{"compound": "gallium aluminum nitride (Ga4AlN5)", "space_group": "#160", "method": "PBEsol", "lowest optical phonon at the zone centre (negative if imaginary) [cm⁻¹]": 87.85}
{"compound": "MgZnPbSnS4", "space_group": "#10", "system": "+1.2% uniaxial strain along [010]", "method": "r²SCAN", "lowest optical phonon at the zone centre (negative if imaginary) [cm⁻¹]": -43.80}
{"compound": "NbZr3Ga2", "space_group": "Fmm2", "method": "PBEsol", "lowest optical phonon at the zone centre (negative if imaginary) [cm⁻¹]": 82.63, "electron-phonon coupling constant λ": 0.464, "electrons' mean free path at 300 K [nm]": 3.694}
{"compound": "PbSi5C6", "space_group": "#157", "method": "r²SCAN", "lowest optical phonon at the zone centre (negative if imaginary) [cm⁻¹]": 163.7, "mean lattice thermal conductivity at 300 K [W/(m K)]": 117.7, "lattice thermal conductivity across the c axis at 300 K [W/(m K)]": 113.7, "lattice thermal conductivity along the c axis at 300 K [W/(m K)]": 125.8, "mean lattice thermal conductivity at 300 K with a single isotope of each element [W/(m K)]": 123.2}